{"formula": "L21 SnMnRh2", "xc": "r2SCANh", "Rh spin magnetic moment ms [Bohr magnetons]": 0.52, "Mn spin magnetic moment ms [Bohr magnetons]": 4.15}
{"formula": "RhHf", "sg": "Pm-3m", "xc": "vdW-DF-cx", "Rh spin magnetic moment ms [Bohr magnetons]": 0.00}
{"formula": "B2 YRh", "sg": "Pm-3m", "xc": "revPBE", "Rh spin magnetic moment ms [Bohr magnetons]": 0.00}
{"formula": "Rh2Si", "sg": "Pnma", "xc": "HSE", "Rh spin magnetic moment ms [Bohr magnetons]": 0.27}
{"formula": "pyrite-type RhSe2", "sg": "Pa-3", "xc": "vdW-DF-cx", "Rh spin magnetic moment ms [Bohr magnetons]": 0.00}
{"formula": "Heusler Rh2MnGe", "sg": "Fm-3m", "xc": "r2SCAN+D3", "Rh spin magnetic moment ms [Bohr magnetons]": 0.55, "Mn spin magnetic moment ms [Bohr magnetons]": 3.85}
{"formula": "HoRh", "sg": "Pm-3m", "xc": "HSEsol", "remark": "4f moments left out", "Rh spin magnetic moment ms [Bohr magnetons]": 0.00}